First-principles data

Al₂IrMn (P4/mmm, no. 123)
functional: DFT-r2SCAN
net magnetic moment μ: 0.67 Bohr magnetons per atom

C₄Ti₂V₃ (C2/m, no. 12)
functional: DFT (LDA)
net magnetic moment μ: 0.00 Bohr magnetons per atom

Mo₈O₄₈ReSc₁₅ (Fmm2, no. 42)
functional: DFT-r2SCAN
remark: the magnetic order is undecided
net magnetic moment μ: 0.06 Bohr magnetons per atom

gittinsite (CaO₇Si₂Zr)
functional: HSEsol
net magnetic moment μ: 0.00 Bohr magnetons per atom

CuEr₂KSe₄ (Cmcm, no. 63)
functional: DFT-r2SCAN
remark: 4f moments left out
net magnetic moment μ: 0.00 Bohr magnetons per atom

Ti2Pd9Sb (P4/mmm)
functional: DFT-r2SCAN
net magnetic moment μ: 0.00 Bohr magnetons per atom

Ge₄O₁₀Zr (P-1, no. 2)
functional: DFT-HSE06
net magnetic moment μ: 0.00 Bohr magnetons per atom

Hf₂N₃Ti₂ (C2/m, no. 12)
functional: DFT-PBEsol
net magnetic moment μ: 0.00 Bohr magnetons per atom

Bi₅La₄Th (I4/m, no. 87)
functional: r²SCAN+rVV10
net magnetic moment μ: 0.00 Bohr magnetons per atom

Y3Al (Pm-3m)
functional: DFT-r2SCAN
net magnetic moment μ: 0.36 Bohr magnetons per atom

TiVGaN (P-3m1)
functional: DFT-r2SCAN
net magnetic moment μ: 0.00 Bohr magnetons per atom

ZrCoSn (P-62m)
functional: DFT-r2SCAN
net magnetic moment μ: 0.00 Bohr magnetons per atom

GaTa₃ (P4₂/n, no. 86)
functional: DFT-r2SCAN
net magnetic moment μ: 0.00 Bohr magnetons per atom

Li₇O₁₆W₅ (P-1, no. 2)
functional: r²SCAN+U
net magnetic moment μ: 0.11 Bohr magnetons per atom

CdP₄ (P2₁/c, no. 14)
functional: r²SCAN+rVV10
net magnetic moment μ: 0.00 Bohr magnetons per atom

pyrochlore Gd₂Hf₂O₇
functional: DFT-r2SCAN
net magnetic moment μ: 0.00 Bohr magnetons per atom